[GAM] InAl₂N₃ [Imm2], (010)-plane biaxial strain: +1%: E_strain = 2.427 meV/atom, average in-plane stress (tensile positive) = 3.380 GPa
[PET-OMAD-S+D3(BJ) (machine-learned potential)] MgHg₂Zn₃Te₆ [P3m1], uniaxial [0001] strain of -1.2%: E_strain = 0.912 meV/atom, uniaxial stress σ (positive in tension) = -0.815 GPa